Simulation summary

According to RPBE//rev-vdW-DF2, the reaction Ru(cymene)(tmm)(g) + 2 (CH3)3CNH2(g) → Ru(s) + 10 C2H4(g) + 2 HCN(g) (cymene: p-cymene, tmm: trimethylenemethane) (remark: this method missed its lab check, putting depositions too far uphill) has an electronic reaction energy of 7.62 eV, a reaction free energy with each gas at 1 bar (200 °C) of -0.43 eV, a reaction free energy with each gas at 1 bar (300 °C) of -1.92 eV and a reaction free energy with each gas at 1 bar (400 °C) of -3.38 eV.
At the RPBE//rev-vdW-DF2 level, the reaction Ir(Me-amd)(CO)2(g) → Ir(s) + 1/2 CH3CHNCH3(g) + 1/2 CH3NCCH2(g) + CH2NH(g) + 2 CO(g) (Me-amd: N,N'-dimethylacetamidinate) (remark: this method missed its lab check, putting depositions too far uphill) shows an electronic reaction energy of 2.79 eV, a reaction free energy with each gas at 1 bar (200 °C) of 0.42 eV, a reaction free energy with each gas at 1 bar (300 °C) of -0.02 eV and a reaction free energy with each gas at 1 bar (400 °C) of -0.45 eV.
According to optB88-vdW//rev-vdW-DF2, MoO2I2(g) + 3 HCOOH(g) → Mo(s) + 3 CO2(g) + 2 H2O(g) + 2 HI(g) (remark: this method missed its lab check, putting depositions too far uphill) has an electronic reaction energy of 0.81 eV, a reaction free energy with each gas at 1 bar (200 °C) of -1.17 eV, a reaction free energy with each gas at 1 bar (300 °C) of -1.53 eV and a reaction free energy with each gas at 1 bar (400 °C) of -1.89 eV.
At the r²SCAN+rVV10//rev-vdW-DF2 level, the reaction RhCl(PF3)2(g) → Rh(s) + 2 PF3(g) + 1/2 Cl2(g) (remark: this method missed its lab check, putting depositions too far uphill) shows an electronic reaction energy of 1.32 eV, a reaction free energy with each gas at 1 bar (200 °C) of 0.20 eV, a reaction free energy with each gas at 1 bar (300 °C) of -0.01 eV and a reaction free energy with each gas at 1 bar (400 °C) of -0.21 eV.
According to r²SCAN+rVV10//rev-vdW-DF2, the reaction 2 Ni(CO)4(g) + SiH4(g) → Ni2Si(s) + 8 CO(g) + 2 H2(g) (remark: this method missed its lab check, putting depositions too far uphill) has an electronic reaction energy of 4.14 eV, a reaction free energy with each gas at 1 bar (200 °C) of -0.70 eV, a reaction free energy with each gas at 1 bar (300 °C) of -1.62 eV and a reaction free energy with each gas at 1 bar (400 °C) of -2.53 eV.
At the rev-vdW-DF2 level, the reaction MoH2Cp2(g) + 2 SiCl4(g) + 4 H2(g) → MoSi2(s) + 2 CpH(g) + 8 HCl(g) (remark: this method missed its lab check, putting depositions too far uphill) shows an electronic reaction energy of 4.71 eV, a reaction free energy with each gas at 1 bar (200 °C) of 2.38 eV, a reaction free energy with each gas at 1 bar (300 °C) of 1.87 eV and a reaction free energy with each gas at 1 bar (400 °C) of 1.38 eV.
At the r²SCAN+rVV10//rev-vdW-DF2 level, the reaction Ti(N(CH3)2)4(g) + 7 AlH3(N(CH3)3)(g) → Al3Ti(s) + 4 AlH2(N(CH3)2)(g) + 7 N(CH3)3(g) + 13/2 H2(g) (remark: this method missed its lab check, putting depositions too far uphill) shows an electronic reaction energy of 2.77 eV, a reaction free energy with each gas at 1 bar (200 °C) of -3.45 eV, a reaction free energy with each gas at 1 bar (300 °C) of -4.63 eV and a reaction free energy with each gas at 1 bar (400 °C) of -5.82 eV.